{"formula": "fcc nickel", "xc": "Meep, on r2SCAN", "193 nm extinction ratio as a wire-grid polarizer [dB]": 16.9, "wire-grid polarizer transmittance at 193 nm [%]": 30}
{"formula": "CrB-type scandium monosilicide", "sg": "Cmcm, no. 63", "xc": "Meep, on r2SCAN", "193 nm extinction ratio as a wire-grid polarizer [dB]": 22.0, "wire-grid polarizer transmittance at 193 nm [%]": 33}
{"formula": "ordered AcTe0.5Se0.5", "sg": "R-3m, no. 166", "xc": "Meep, on r2SCAN+rVV10", "193 nm extinction ratio as a wire-grid polarizer [dB]": 26.7, "wire-grid polarizer transmittance at 193 nm [%]": 29}
{"formula": "C3 Hf1 Nb2", "sg": "P-3m1, no. 164", "xc": "Meep, on r2SCAN", "193 nm extinction ratio as a wire-grid polarizer [dB]": 25.2, "wire-grid polarizer transmittance at 193 nm [%]": 31}
{"formula": "pyrite-type magnesium ditelluride", "xc": "Meep, on r2SCAN+rVV10 with the gap of HSE06", "193 nm extinction ratio as a wire-grid polarizer [dB]": 26.5, "wire-grid polarizer transmittance at 193 nm [%]": 32}
{"formula": "K6 Se4 Zn1", "sg": "P6_3mc, no. 186", "xc": "Meep, on r2SCAN with the gap of HSE06", "193 nm extinction ratio as a wire-grid polarizer [dB]": 30.3, "wire-grid polarizer transmittance at 193 nm [%]": 28}
{"formula": "In1 Mn7 N2", "sg": "P4/mmm, no. 123", "xc": "Meep, on r2SCAN", "193 nm extinction ratio as a wire-grid polarizer [dB]": 17.9, "wire-grid polarizer transmittance at 193 nm [%]": 28}
{"formula": "pyrite-type nickel diphosphide", "xc": "Meep, on r2SCAN", "193 nm extinction ratio as a wire-grid polarizer [dB]": 15.7, "wire-grid polarizer transmittance at 193 nm [%]": 28}